Simulation summary

r2SCAN meta-GGA predicts that Y6TeSe3S2 (C2/m) has an average Y Bader charge of 1.68 e, an average Te Bader charge of -1.53 e, an average Se Bader charge of -1.60 e and an average S Bader charge of -1.86 e. r2SCAN meta-GGA gives CaAgTi(PO4)3 (R3c) a formation enthalpy of -2.4 eV per atom. r2SCAN+rVV10 gives rhombohedral Sb₈Se₃ (R-3m) a lightness (L*) of 84, a CIE a* of -2, a CIELAB b* of 0.00 and a C* value in CIELAB color space of 2. r2SCAN meta-GGA predicts that tetragonal Zn₈Ni₄Sr (I4/mmm) has a shear modulus G of 37.3 GPa, a modulus of elasticity of 100 GPa, a Poisson's ratio ν of 0.34, a D_calc of 7.58 g/cm³, a bulk modulus B of 107 GPa and a universal anisotropy factor A_U of 1.7.